[ωB97M-V//ωB97X-D3(BJ)] unimolecular gas-phase decomposition of Ge(OH) to Ge + OH (remark: not checked against measurements; an atom's spin-orbit lowering may be too small): bond dissociation energy at 0 K = 4.21 eV
[LAK on r2SCAN geometries] amorphous In-Ga-Zn-O (In:Ga:Zn = 1:1:2), Zn atom (neighbours O at 1.88, 1.91 and 1.97 Å; nearest metal Ga at 2.88 Å; 2.0 Å from the defect) at an O vacancy (charge +1; the missing O was bonded to 1 Ga and 3 Zn; nearest metals Ga at 1.6 Å, Zn at 2.0 Å, Zn at 2.1 Å, Zn at 2.3 Å and Zn at 3.3 Å) (remark: not checked against measurements; a learned potential made the glass; the isotropic part lacks core polarization; this form is never the stable one in HSE06): isotropic ⁶⁷Zn hyperfine coupling = 12.8 MHz, principal ⁶⁷Zn hyperfine value (smallest in size) = 4.9 MHz, principal ⁶⁷Zn hyperfine value (middle in size) = 10.1 MHz, principal ⁶⁷Zn hyperfine value (largest in size) = 23.4 MHz